Formula, Case, Theory, Remark, Result
amorphous indium gallium oxide with an atomic In:Ga ratio of 1:5, "Ga atom (bonded to 4 O; 3.94 Å from the defect) at an O vacancy holding one H (charge -1; as H on metal; the missing O was bonded to 4 Ga; nearest metals Ga at 1.4 Å, Ga at 1.8 Å, Ga at 2.3 Å, Ga at 2.5 Å and Ga at 3.3 Å)", r2SCAN meta-GGA, "such values missed their lab check; a learned potential made the glass; it may ionize in a larger cell; metals trap two of the electrons, and in HSE06 such forms are almost never as stable as charge +1; the sign means little, as η is near 1", quadrupole coupling C_Q of ⁷¹Ga -17.2 MHz; field-gradient asymmetry η 0.94
amorphous gallium zinc oxide with an atomic Ga:Zn ratio of 1:1, "Ga atom (bonded to 4 O at 1.83 to 1.87 Å), defect-free quenched configuration #8", LAK on r²SCAN geometries, such values missed their lab check; a learned potential made the glass, quadrupole coupling C_Q of ⁷¹Ga 19.5 MHz
"amorphous mixed oxide of indium, gallium and zinc in the atomic proportions 2:3:1", "Ga atom (bonded to 4 O; 3.71 Å from the defect) at interstitial H (charge -1; as a hydroxyl; nearest metals Ga at 2.4 Å, Zn at 2.6 Å, In at 2.8 Å, Ga at 3.0 Å and Ga at 3.1 Å)", LAK on r²SCAN geometries, "such values missed their lab check; a learned potential made the glass; metals trap two of the electrons, and in HSE06 such forms are almost never as stable as charge +1; includes a lasting rearrangement of the glass", quadrupole coupling C_Q of ⁷¹Ga 13.5 MHz
amorphous In-Ga oxide (In:Ga = 1:2), "Ga atom (neighbours O at 1.82, 1.84, 1.85 and 1.87 Å; nearest metal Ga at 3.01 Å; 2.05 Å from the defect) at an O vacancy (charge +2; the missing O was bonded to 1 In and 2 Ga; nearest metals Ga at 2.0 Å, Ga at 2.1 Å, In at 2.2 Å, Ga at 3.3 Å and Ga at 3.5 Å)", LAK on r²SCAN geometries, such values missed their lab check; a learned potential made the glass, quadrupole coupling C_Q of ⁷¹Ga 15.8 MHz; field-gradient asymmetry η 0.43
glassy Ga2O3, "Ga atom (bonded to 4 O; 3.00 Å from the defect) at an O vacancy holding one H (charge -1; as H on metal; the missing O was bonded to 3 Ga; nearest metals Ga at 1.7 Å, Ga at 1.9 Å, Ga at 2.1 Å, Ga at 3.1 Å and Ga at 3.3 Å)", HSE06 on r²SCAN geometries, such values missed their lab check; a learned potential made the glass; metals trap two of the electrons; includes a lasting rearrangement of the glass, quadrupole coupling C_Q of ⁷¹Ga 21.3 MHz
"amorphous mixed oxide of indium, gallium and zinc in the atomic proportions 1:4:1", "Ga atom (bonded to 4 O; 3.54 Å from the defect) at an O vacancy holding one H (charge +1; as H on metal; the missing O was bonded to 2 Ga and 1 Zn; nearest metals Ga at 1.7 Å, Ga at 2.2 Å, Zn at 2.7 Å, Ga at 2.9 Å and Ga at 3.5 Å)", LAK on r²SCAN geometries, "such values missed their lab check; a learned potential made the glass; the sign means little, as η is near 1", quadrupole coupling C_Q of ⁷¹Ga 17.0 MHz
amorphous indium gallium oxide with an atomic In:Ga ratio of 2:1, "Ga atom (bonded to 5 O at 1.84 to 2.05 Å), defect-free quenched configuration #8", LAK on r²SCAN geometries, such values missed their lab check; a learned potential made the glass, quadrupole coupling C_Q of ⁷¹Ga -11.1 MHz
amorphous gallium zinc oxide with an atomic Ga:Zn ratio of 5:1, "Ga atom (bonded to 5 O; 3.81 Å from the defect) at an O vacancy with one H 2.4 Å away (charge -1; as H on metal; the missing O was bonded to 3 Ga; the metals nearest to the vacant site are Ga at 1.5 Å, Ga at 1.7 Å, Ga at 2.1 Å, Ga at 3.1 Å and Zn at 3.4 Å)", HSE06 on r²SCAN geometries, such values missed their lab check; a learned potential made the glass; metals trap two of the electrons, quadrupole coupling C_Q of ⁷¹Ga -20.2 MHz